{"compound": "monoclinic O2Zr", "system": "Nb replacing Zr paired with Ge replacing Zr, charge 0, spin 1/2, about C1 symmetry, nucleus: Ge with 3 O at 1.84 to 1.86 Å, part of the defect and with the most spin", "method": "HSE06 hybrid DFT", "remark": "this charge is never the stable one", "⁷³Ge quadrupolar coupling constant [MHz]": 30.7, "EFG asymmetry parameter η": 0.50, "Voronoi spin population of the atom [electrons]": 0.485, "net s-electron spin within the atom's projector augmented-wave sphere [electrons]": 0.293, "l = 1 component of the spin population in the atom's PAW sphere [electrons]": 0.141, "d-orbital spin population in the atom's PAW sphere [electrons]": -0.001}
{"compound": "aqueous acid–base equilibrium [Ti(C2H4NO2)2(OH)2] ⇌ H⁺ + [TiO(C2H4NO2)2(OH)]⁻", "system": "ligand, in any protonation state: glycinate", "method": "PBE0-D3(BJ)/SMD//B3LYP-D4 with 12 explicit outer waters", "remark": "the same calculation in ωB97M-V/SMD missed its lab check; the method's mean absolute error on like measurements is 2.2 log units", "pK_a at 25 °C": 3.8}
{"compound": "amorphous Ga-Zn oxide (Ga:Zn = 5:1)", "system": "O atom (bonded to 2 Ga and 2 Zn; to 2 Ga and 1 Zn without the defect; 2.56 Å from the defect) at an O vacancy holding one H (charge -1; as H on metal; the missing O was bonded to 2 Ga and 1 Zn; nearest metals Ga at 1.4 Å, Ga at 1.8 Å, Zn at 2.8 Å, Ga at 3.2 Å and Ga at 3.3 Å)", "method": "LAK on r²SCAN geometries", "remark": "such values missed their lab check; a learned potential made the glass; metals trap two of the electrons", "nuclear quadrupole coupling constant C_Q of ¹⁷O [MHz]": 2.60}
{"compound": "2H-WS2 (P63/mmc) with Mn on 4.17% of the W sites (7.7×10²⁰ cm⁻³)", "system": "bulk layered crystal, periodic array of neutral dopants, at the undoped r2SCAN+rVV10 lattice, site symmetry mm2, no spin-orbit coupling", "method": "LAK on r²SCAN+rVV10 geometries", "remark": "not checked against measurements; another form is close in energy, and other methods may prefer it; one dopant per cell can't show mixed charge states", "number of free charge carriers in the host bands per impurity atom": 0.00}